First-principles data

1. hydroxylated monoclinic HfO2(-111) surface with terminal and bridging OH densities of 2.3 and 2.3 nm⁻², respectively, reaction O-H* + SiH2(NEt2)2 → O-SiH2(NEt2)* + HNEt2 (first ligand exchange), 1.31 nm² cell: r2SCAN+rVV10 (remark: the reference surface relaxed to a lower form) ZPE contribution to the surface reaction barrier Ea, referenced to the adsorbed reactant -0.11 eV, ZPE correction to the apparent activation barrier, measured from the separated reactants -0.08 eV, change in zero-point energy on adsorption, before reaction 0.03 eV, ZPE(separated products) − ZPE(separated reactants) 0.02 eV
2. initially bare bixbyite In2O3(111), after replacing 0.6 O per nm² by S, reaction O(surface) + H2S(g) → S(surface) + H2O(g), 1.78 nm² cell: (RPA+rSE)@PBEsol//r2SCAN+rVV10 (remark: not checked against measurements) ΔEr averaged over coverage from 0 to this value -1.02 eV
3. gaseous Se(NEtMe)(OH), name: (ethylmethylamido)(hydroxo)selenium: ωB97M-V//ωB97X-D3(BJ) (remark: the ion is at best metastable) energy change on structural relaxation of the cation after vertical ionization -0.88 eV
4. the reaction H2O* + O* → 2 OH* on Al/Co-terminated CoAl(110): harmonic transition-state theory on rev-vdW-DF2 (remark: this method missed its lab check on barriers; a lower minimum lies just before the saddle) log₁₀(k1/s⁻¹), forward step, per site with θ = 1 for each adsorbed reactant, T = 200 °C 13.0, log₁₀(k1/s⁻¹), forward step, per site with θ = 1 for each adsorbed reactant, T = 300 °C 13.1, log₁₀(k1/s⁻¹), forward step, per site with θ = 1 for each adsorbed reactant, T = 400 °C 13.0
5. threefold-coordinated Ge with two Si and one Ge neighbours and an unpaired dangling bond, near SiO2 on relaxed Si0.25Ge0.75(001), 1.4 Å into the Si0.25Ge0.75 from interface 1, total charge 0, reaction: Ge• + H2O → Ge-OH + H: LC-ωPBE + transition-state theory with a kT/h prefactor (remark: one path at one site in one model; the released atom ends up bonded, not free; not checked against measurements) log10(kf/s⁻¹) with zero-point energy correction at 125 °C -5.3, log10(kf/s⁻¹) with zero-point energy correction at 400 °C 2.4, log10 kr (s⁻¹, ZPE-corrected, T = 125 °C) -0.3, log10 kr (s⁻¹, ZPE-corrected, T = 400 °C) 5.3
6. diamond cubic Si in Fd-3m, No. 227, Bi_Si-Cl_i complex, charge 0, C1 but nearly Cs symmetry, local vibrational mode: the only one, mostly of atoms other than the defect's Cl: r²SCAN (remark: may depend on the cell's size and k-points) mode KE fraction on one Si (2.09 Å from defect Cl) 0.38, squared amplitude of the normalized mass-weighted eigenvector on a Si atom close to the defect 0.28, kinetic energy distribution (KED) fraction for the Cl atom in the defect 0.09
7. the gas-phase ligand exchange NbCl5 + SiH2I2 → NbCl4I + SiH2ClI: transition-state theory with Eckart tunneling on r2SCAN-D4//ωB97X-D3(BJ) (remark: not checked against measurements) log10 k at 100 °C (high-pressure limit, k in cm³ molecule⁻¹ s⁻¹) -25.7, log10 k at 200 °C (high-pressure limit, k in cm³ molecule⁻¹ s⁻¹) -23.5, log10 k at 300 °C (high-pressure limit, k in cm³ molecule⁻¹ s⁻¹) -22.0, log10 k at 400 °C (high-pressure limit, k in cm³ molecule⁻¹ s⁻¹) -21.0
8. SiO2 on Si0.75Ge0.25(001) strained to Si, Si dangling bond (backed by two Si and one Ge, a model of the Pb1 centre) near the interface, 1.0 Å into the Si0.75Ge0.25 from interface 1, total charge +1, reaction: Si-H + H in a bond of the channel → bare Si + H2: r2SCAN + transition-state theory with a kT/h prefactor (remark: one path at one site in one model; an end point may not be fully relaxed; the reactants have a lower arrangement; the same calculation in HSE06 missed its lab check) log10(kf/s⁻¹) with zero-point energy correction at 125 °C 5.1, log10(kf/s⁻¹) with zero-point energy correction at 400 °C 8.5
9. 4H-SiC(0001) with bilayer-height steps and H termination away from the reaction site, reaction C2H4(g) → C2H4* (addition to dangling bonds; one C atom bonds to each site) at two neighbouring atoms of a step's edge (bare C and bare C), 2.62 nm² cell: transition-state theory on ωB97M-V//r2SCAN+rVV10 (remark: r2SCAN+rVV10 missed its lab check on barriers; a spin crossing wasn't calculated; a structure isn't fully relaxed; its electronic state is in doubt) lg(r/s⁻¹) per free surface site, gas → TS, 1 Torr, 1100 °C 1.6, lg(r/s⁻¹) per free surface site, gas → TS, 1 Torr, 1350 °C 1.9, lg(r/s⁻¹) per free surface site, gas → TS, 1 Torr, 1600 °C 2.1
10. Hf0.5Zr0.5O2 (polar orthorhombic, Pca2_1) co-doped with Al on 12.5% and Ce on 6.25% of cation sites, with charge-compensating vacancies on 3.12% of the O sublattice, stress-free, one quasi-random Hf13Zr13Al4Ce2O62 cell: r2SCAN+rVV10 (remark: not checked against measurements) ⟨ε∞⟩ 4.83
11. free-standing Janus MoSSe ML (2H) containing O at one S site: r2SCAN+rVV10 (remark: not checked against measurements) formation energy of the neutral defect, referenced to O2 gas and α-S -1.12 eV
12. the reaction CHC(O)O* → CO2* + CH* on Rh(111): optB88-vdW//rev-vdW-DF2 (remark: the same calculation in rev-vdW-DF2 missed its lab check) activation energy (Ea) relative to the adsorbed reactant state 0.42 eV
13. *Mo(NH)F + *H → *Mo(NH) + *HF over Mo/N-terminated β-phase Mo2N(001): rev-vdW-DF2 (remark: this method puts whole depositions too far uphill; the program warned about an electronic state) reaction energy at infinite separation of the adsorbed species 2.51 eV
14. gaseous RuCl4⁻, quartet, anion of: ruthenium tetrachloride: ωB97X-D3(BJ) energy of zero-point vibrations 0.124 eV, largest harmonic wavenumber 367 1/cm
15. SiH2Cl(ads) → SiH2(ads) + Cl(ads) on Si-terminated tetragonal WSi2(112): harmonic transition-state theory on rev-vdW-DF2 (remark: this method missed its lab check on barriers) log10 kf(200 °C) in s⁻¹ 6.7, log10 kf(300 °C) in s⁻¹ 7.7, log10 kf(400 °C) in s⁻¹ 8.3, log10 kb (s⁻¹ per site, unit coverages) at 300 °C 3.4
16. gas-phase reaction ZrCp(NMe2)3 + HF → ZrF(NMe2)3 + CpH: ωB97M(2)//PBE0-D3(BJ) (remark: not checked against measurements; the barrier from the reactants' complex may be much higher) apparent enthalpy barrier of the single step at 298 K, relative to infinitely separated reactants 41.5 kJ mol⁻¹
17. bare (0001)-oriented ruthenium surface, C atom (bonded to O and 2 C, and to Ru of the surface) of intact adsorbed acetone, coverage 0.99 per nm²: PBEsol ΔSCF on r2SCAN+rVV10 geometries (remark: not checked against measurements) core-level C 1s binding-energy shift (relative to C bonded to O and 2 C in gaseous acetone, after adding the adsorbate-free surface's work function) -3.17 eV
18. amorphous ternary oxide containing indium and gallium in a mole ratio of 1 to 5, O atom (bonded to 4 Ga; to 3 Ga without the defect; 2.48 Å from the defect) at an O vacancy (charge 0; the missing O was bonded to 3 Ga; nearest metals Ga at 1.4 Å, Ga at 1.5 Å, Ga at 2.3 Å, Ga at 2.7 Å and Ga at 3.4 Å): r²SCAN (remark: not checked against measurements; a learned potential made the glass; includes a lasting rearrangement of the glass; with the core hole its sign may differ) O 1s XPS binding energy shift (initial-state approximation) referenced to the mean of all O sites in the defect-free film 0.42 eV, initial-state contribution to the O 1s binding energy shift, referenced to the same atom with no defect present 0.34 eV
19. gas-phase silylation Ru(MeCp)2 + SiH4 → Ru(MeCp)(SiH3) + MeCpH, MeCpH: 1-methylcyclopentadiene: PBE0-D3(BJ)//ωB97X-D3(BJ) (remark: not checked against measurements) heat of reaction ΔH at 298 K 287.5 kJ mol⁻¹
20. gaseous Fe(O2CH)2, name: bis(formato)iron: r2SCAN-D4//ωB97X-D3(BJ) (remark: not checked against measurements) vertical ionisation energy (VIE) 8.62 eV, first adiabatic ionization energy 8.23 eV, adiabatic electron affinity (rearranged anion) 1.34 eV, VDE (rearranged anion) 2.37 eV
21. rutile GeO2, C_Ge: r²SCAN (remark: this charge state isn't settled) Bader charge of the C atom in charge state +4 2.29 e, Bader charge of the C atom in charge state +3 2.14 e, Bader charge of the C atom in charge state 0 2.37 e
22. anatase polymorph of TiO2 doped substitutionally with 1 Ba (for Ti) and interstitially with 2 H per 16 formula units, lowest arrangement found, stress-free: r2SCAN+rVV10 (remark: this method missed its lab check; the rutile cell is partly reconstructed; the rutile cell can't hold a distortion that may lower it; these methods wrongly put other TiO2 phases below rutile) total-energy difference (this phase minus rutile) -63.4 meV per formula unit
23. amorphous multicomponent oxide with In, Ga and Zn cations in a mole ratio of 1:1:4, O atom (bonded to 2 Ga and 1 Zn; 2.77 Å from the defect) at an O vacancy holding two H (charge +2; as one H on metal and a hydroxyl; the missing O was bonded to 1 Ga and 2 Zn; nearest metals Ga at 1.8 Å, Zn at 1.9 Å, Zn at 2.9 Å, Ga at 3.3 Å and Zn at 3.4 Å): HSE06 on r2SCAN geometries (remark: such values missed their lab check; a learned potential made the glass) nuclear quadrupole coupling constant C_Q of ¹⁷O 5.25 MHz
24. SiMe3(NMe2) adsorbed on bare α-Al2O3(0001), coverage 0.73 per nm², intact: r2SCAN+rVV10 (remark: not checked against measurements) electronic adsorption energy ΔE_ads, exothermic negative -2.36 eV
25. Mn single atom on a free-standing 1H-MoTe2 monolayer with a single O-for-Te substitution in the top Te layer: RPBE on r2SCAN+rVV10 geometries (remark: not checked against measurements; assumes that the spin changes freely) through-sheet diffusion barrier from above, starting at the landing site 1.04 eV, penetration barrier from below, relative to the landing site 0.37 eV, through-plane migration barrier across the sheet from the deepest site 1.47 eV
26. Al substituting for Cu at the metastable form of the coincidence interface of Al-terminated θ-CuAl2(001) with Ta-terminated WC-type TaN(0001), one antisite atom per 1.08 nm², matched at 3:15 surface cells, rotated by 15°, TaN strained by 0.1% and -3.7%: RPBE (remark: the same calculation in r2SCAN missed its lab check; an idealized interface, with no sites tried inside the TaN; the clean interface may be only metastable; the fracture surfaces are metastable; a lower, rearranged form on a fracture surface isn't counted; the conductor would break within itself first) negative of the Rice–Wang embrittling potency for an antisite atom on the TaN fracture surface -0.13 eV
27. Re–Au pair (neutral atoms, isolated), lowest electronic state found, relative to the separate atoms: scalar-relativistic CCSD(T) (remark: not checked against measurements; lacks spin-orbit coupling, which matters here; less sure, as one determinant describes the pair poorly) two-body interaction energy at 1.8 Å separation 8.171 eV
28. gaseous B(SiH3)⁻, doublet, anion of: (silyl)boron: ωB97X-D3(BJ) Hirshfeld atomic charge of B -0.59 e, Hirshfeld group charge q(silyl) -0.41 e, spin population (Hirshfeld) of the boron atom 0.73, SiH3 group spin population (Hirshfeld) 0.27
29. flat-layered hexagonal phase of GaN, with out-of-plane buckling not allowed, clamped to the wurtzite phase's (0001) plane at +3% biaxial strain: r²SCAN (remark: not checked against measurements) energy relative to the wurtzite film 444.0 meV per formula unit
30. dissociative electron capture by RuCl(OH) in the gas phase giving RuCl + OH⁻: r2SCAN-D4//ωB97X-D3(BJ) (remark: not checked against measurements) thermochemical threshold at 0 K 2.35 eV
31. monoclinic ZrO2, Te_O, on the O site with 3 Zr neighbours at a mean 2.09 Å, net spin 0 μB at charge +8 and 1 μB at charge +7: DD-r2SCAN (remark: it has rearranged away from the named sites; one charge is never the lowest (negative U); an unsure charge correction; the host also self-traps holes; such values missed their lab check) E_opt (vertical), hole photoionization to the valence band from charge +8 4.53 eV
32. InGaZnO4 with an amorphous structure, O atom (bonded to 2 In and 2 Ga; 2.96 Å from the defect) at an O vacancy (charge 0; the missing O was bonded to 2 Ga and 1 Zn; nearest metals Ga at 1.6 Å, Zn at 1.6 Å, Ga at 1.7 Å, Zn at 3.1 Å and In at 3.3 Å): LAK on r2SCAN geometries (remark: such values missed their lab check; a learned potential made the glass) nuclear quadrupole coupling constant C_Q of ¹⁷O 3.95 MHz